Simulation summary

formula & symmetry & method & electron effective mass m* [m_e] \\
\hline
Ag2Ga2S3Te & C2 & r²SCAN & 0.15 \\